DFT results

When B2GaInP4 (#1) is calculated with r²SCAN, the mean atomic volume is 16.7 Å³/atom.
We ran GFN1-xTB (tight binding) on a 2D sheet of MoS3SeW (uniaxial strain of +2% in the sheet plane, transverse to the shortest primitive vector, no Poisson relaxation) (remark: without LO-TO splitting) and found that its highest phonon wavenumber at q = 0 (without LO–TO splitting) is 413 cm-1.
When C6Si3Ta2Ti (#156) (+2% biaxial strain parallel to (11-20)) is calculated with optB88-vdW (remark: doubtful: the average over energy may be far from the value at the Fermi level itself, and can even change the other way), the average DOS within approximately ±0.4 eV of the Fermi level is 0.312 states/eV per atom.
We ran PBEsol on hexagonal tungsten trioxide (#191) (+1% biaxial strain parallel to (11-20)) and found that its electron band mass is 0.25 mₑ. In the lab, unstrained WO3 (P21/c) shows an electron mass of 0.9 m_e (298 K, approximate value).
When Mg3STe3Zn (#160) is calculated with PBEsol, the formation energy is -0.82 eV/atom.
When Cl6CsCuIr (#149) is calculated with PBEsol, the lowest optical-branch frequency at the BZ center (negative for an imaginary mode) is -78.80 cm-1.
When SnSi7C3Ge5 (R3m) is calculated with PBEsol, the lowest optical-branch frequency at the BZ center (negative for an imaginary mode) is 41.93 cm-1.
We ran rev-vdW-DF2 on Al4TeSe2S (P3m1) and found that its calculated band gap is 0.68 eV.
We ran AM05 on Al3Co4Pt (#99) (remark: doubtful: it includes the strain energy of another functional's geometry) and found that its formation energy is -0.30 eV/atom.
We ran PBEsol on NbRu3Ta (#63) and found that its mean atomic volume is 15.3 Å³/atom.
When AlCOY (#186) is calculated with r²SCAN, the formation energy is -1.91 eV/atom.
When niobium dioxide (#61) is calculated with LDA, the average DOS within approximately ±0.4 eV of the Fermi level is 0.544 states/eV per atom.
We ran r²SCAN on Ba3Ge2O8Sr (#38) (+4.5% shear, axes [100] and [010]) and found that its calculated band gap is 3.11 eV.
When CaF6Mn (#225) is calculated with PBEsol+U, the mean atomic volume is 16.6 Å³/atom.
We ran MACE-MPA-0 (machine-learned potential) on Mg3Y3Hg3TlIn2 (Imm2) (+1.5% shear strain between [010] and [001]) and found that its E_strained − E_unstrained is 0.356 meV/atom and its σ_shear is 0.318 GPa.
We ran LMBJ on Rb2PdO2 (Immm) and found that its calculated band gap is 2.23 eV.
When CdCu3Mg2Y3 (#38) is calculated with HSE06, the average DOS within approximately ±0.2 eV of the Fermi level is 0.638 states/eV per atom.
We ran r²SCAN on Au3Co2Cu5Fe2 (#8) and found that its mean atomic volume is 13.2 Å³/atom.
We ran r2SCAN+D3(BJ) on HfS4Sn (#12) and found that its electron band mass is 0.47 mₑ.
When HgSiSe (P3m1) (at 2 GPa) is calculated with WC, the mean atomic volume is 20.6 Å³/atom.
When CoIrMnSn (#216) (uniaxially strained by +2% along [110], zero transverse strain) is calculated with r²SCAN, the magnetization M is 1.27 μB/atom.
We ran LDA on C10H4I2N4S4 (#14) and found that its hole eff. mass (directional harmonic avg.) is 0.869 mₑ.
When Al2LuO6Sc (#164) is calculated with r²SCAN, the hole eff. mass (directional harmonic avg.) is 1.163 mₑ.
When C5Hf3W2 (#166) is calculated with PBEsol, the average DOS within approximately ±0.2 eV of the Fermi level is 0.323 states/eV per atom.
We ran r²SCAN on Fe3Ir8 (#12) (+2.25% shear, axes [001] and [010]) and found that its average DOS within approximately ±0.4 eV of the Fermi level is 0.768 states/eV per atom, its spin polarization ratio near the Fermi energy is 0.38 % and its maximum local spin moment is 3.197 μ_B.
We ran HSE06 on LiMgPtSb (#216) and found that its isotropic Poisson ratio (VRH) is 0.339, its polycrystalline longitudinal sound velocity is 4.035 km s⁻¹, its shear sound speed (polycrystalline) is 1.990 km s⁻¹ and its θ_D from elastic constants is 259.2 K.
We ran MVS on Ag2GaSbSe4 (#40) and found that its hole eff. mass (directional harmonic avg.) is 0.488 mₑ.
We ran evGW@r2SCAN on BiSbS4 (P1) (P1 order with 50% unlike pairs) (remark: doubtful: the step to a band edge, which was taken from another method's bands, may not hold here) and found that its calculated band gap is 1.31 eV.
We ran SOGGA11 on As3Ga7N3Sb (#44) (-1% strain applied along the [100] axis) and found that its mean atomic volume is 17.9 Å³/atom.
When Pd4Cu (I4/m) is calculated with PBEsol, the average DOS within approximately ±0.2 eV of the Fermi level is 1.636 states/eV per atom.
When CoCu4Ni3 (#115) is calculated with LDA, the C13 is 192.3 GPa, the C33 is 282.9 GPa, the C44 is 127.8 GPa, the maximum local spin moment is 1.468 μ_B, the magnetocrystalline anisotropy energy (positive for an easy axis) is -0.019 meV/atom and the MCA energy density (+ easy axis, − easy plane) is -0.285 MJ/m³.
When Sb5Te2 (#139) is calculated with OFR2 (remark: doubtful: it includes the strain energy of another functional's geometry), the formation energy is 0.21 eV/atom.